{"formula": "ordered Ga0.25Al0.75P", "sg": "P-43m, no. 215", "case": "Y replacing Ga (Y_Ga), chemically ordered alloy", "xc": "DD-RSH-CAM", "shortest Y–P bond length, q = 0 [Å]": 2.64, "yttrium displacement from the lattice site in the 0 charge state [Å]": 0.03}